Simulation summary

Compound, Method, Remark, Length of the breaking N-H bond in the transition state [Å], Transition-state H–F distance for the bond being formed [Å], Magnitude of the imaginary frequency at the transition state in the rigid-slab approximation [cm⁻¹], net Bader charge of the adsorbate at the transition state [e], ZPVE correction to the forward barrier height [eV]
the reaction NH3* + F* → NH2* + HF* on Si-terminated MnP-type RhSi(011) (axes b < a < c), rev-vdW-DF2, the saddle is mainly another motion than the bond's breaking, 1.61, 0.99, 36, -0.79, -0.08